monoclinic radium lanthanum chloride RaLaCl<sub>4</sub> (C2/c, no. 15); r²SCAN+rVV10; interband imaginary permittivity ε″ at 0.5 eV 0.41; interband imaginary permittivity ε″ at 0.75 eV 0.37; interband imaginary permittivity ε″ at 1 eV 0.32; interband imaginary permittivity ε″ at 1.25 eV 0.33; interband imaginary permittivity ε″ at 1.5 eV 0.50; interband imaginary permittivity ε″ at 2 eV 2.6
MgAg12In6 (R-3); r²SCAN; average Bader charge of Mg 1.55 e; average Bader charge of Ag -0.29 e; average Bader charge of In 0.31 e